Simulation summary

| Crystal | System | Functional | Remark | Sc–O(ligand carboxyl) bond distance (mean) [Å] | avg. d(Sc–N_amine) [Å] | ⟨r(Sc–OH2)⟩ [Å] | Number of H-bonds donated by the solute to the outer waters | Hydrogen-bond number NHB (donor: outer waters, acceptor: solute) |
|---|---|---|---|---|---|---|---|---|
| [Sc(C10H12N2O8)(H2O)]⁻(aq) | pentagonal bipyramidal, singlet, ligand bound by 2 amine N and 4 carboxyl O; ligand, in any protonation state: ethylenediaminetetraacetate | B3LYP-D4/C-PCM with 12 explicit outer waters | a structure keeps a stray imaginary mode | 2.119 | 2.431 | 2.148 | 2 | 7 |